First-principles data

According to r²SCAN, HfTi<sub>7</sub>MnB<sub>18</sub> (space group C2, no. 5) has a formation enthalpy of -0.99 eV/atom.

According to r²SCAN, Ba3Ca2O5 (space group P1) has a total magnetic moment per atom of 0.00 μB/atom.

According to r²SCAN, Ba<sub>2</sub>SiSb<sub>6</sub> (space group C2/c, no. 15) has a computed band gap of 0.65 eV.

At the r2SCAN+rVV10 level, Zn3O2Se (space group P3) shows a mass per unit volume of 5.69 g cm⁻³, a signed distance to the hull of all other phases (positive above) of 55 meV atom⁻¹ and a cohesive energy of 3.57 eV/atom.

At the r2SCAN+rVV10 level, NbCO<sub>4</sub> (space group Cmm2, no. 35) shows a total magnetic moment per atom of 0.00 μB/atom.

According to r²SCAN, Au<sub>2</sub>RuO<sub>3</sub> (space group C2/m, no. 12) has a total magnetic moment per atom of 0.00 μB/atom.

At the derived from DFT (r2SCAN) level, monoclinic Cu2TbAg6K5F32 (space group C2) (remark: 4f levels left out) shows a band gap of the r2SCAN starting point for G0W0 of 1.88 eV.

At the r²SCAN level, Co3Ni2PdCu4 (space group P4/mmm) shows a cell volume per atom of 11.4 Å^3/atom.

At the r²SCAN level, ReMn (space group Pmc2<sub>1</sub>, no. 26) shows a modulus of rigidity of 74 GPa and a Young's modulus E of 198 GPa.

At the r²SCAN level, BaTi<sub>3</sub>Ga<sub>5</sub> (space group P2<sub>1</sub>/m, no. 11) shows a formation enthalpy of -0.49 eV/atom.

At the HSE06 level, Cs2CuGaAt6 (space group Cm) shows a computed band gap of 1.15 eV.

At the r2SCAN+rVV10 level, Ba<sub>8</sub>W<sub>8</sub>C<sub>15</sub> (space group P1, no. 1) shows a mass per unit volume of 7.32 g cm⁻³, a cohesive energy of 6.45 eV/atom and a density of states at the Fermi energy of 0.247 per eV per atom.